Computed values

MoPt2S6 (space group C2/m) was studied in r2SCAN+rVV10, where its lowest zone-centre optic mode frequency (negative when imaginary) equals 59.64 cm^-1.
LaRh2P2 (space group I4/mmm) was studied in DFT-r2SCAN, where its electronic density of states near the Fermi level (within about 0.2 eV) equals 0.742 states/eV per atom, its polarization-averaged intraband plasma energy equals 4.052 eV, its intraband plasma energy for polarisation parallel to the basal plane equals 3.932 eV, its intraband plasma energy for polarisation parallel to the c axis equals 4.280 eV, its ρ × λ (directional average) equals 13.87 10⁻¹⁶ Ω m² and its ρλ figure of merit for basal-plane transport equals 13.98 10⁻¹⁶ Ω m².
V2GeN (space group P6_3/mmc) was studied in DFT-PBEsol (remark: without LO-TO splitting), where its highest-frequency Γ mode without LO–TO splitting equals 620 cm^-1.
Cd3Zn2Se4Te (space group Cm) (at 4 gigapascals) was studied in Stillinger-Weber (force field) (remark: without LO-TO splitting), where its highest-frequency Γ mode without LO–TO splitting equals 326 cm^-1.